Q: What does PET-OMat-S (machine-learned potential) give for NiAu8 (I4/mmm) (uniaxially strained by +2% along [100])?
A: The energy relative to the unstrained structure is 0.402 meV atom⁻¹ and the axial stress under uniaxial loading (tensile positive) is 0.343 GPa.